First-principles data

Within r2SCAN, a Ga atom (bonded to 4 O at 1.80 to 1.85 Å) in a-InGaZnO (In:Ga:Zn = 1:2:1) (quenched structure 5, no defects) (remark: such values missed their lab check; a learned potential made the glass; the sign means little, as η is near 1) is found to have a ⁷¹Ga quadrupole coupling C_Q (eQV_zz/h) of 6.5 MHz and a quadrupolar asymmetry of 0.91.

Within HSE06 on r2SCAN geometries, a Ga atom (bonded to 4 O; 3.85 Å from the defect) at an O vacancy with one H 2.5 Å away (charge -1; as H on metal; the missing O was bonded to 2 Ga and 1 Zn; the metals nearest to the vacant site are Ga at 1.4 Å, Zn at 1.6 Å, Ga at 2.9 Å, Ga at 3.4 Å and Zn at 3.4 Å) in a-InGaZnO (In:Ga:Zn = 2:3:1) (remark: such values missed their lab check; a learned potential made the glass; metals trap two of the electrons, and in HSE06 such forms are almost never as stable as charge +1) is found to have a ⁷¹Ga quadrupole coupling C_Q (eQV_zz/h) of 19.5 MHz.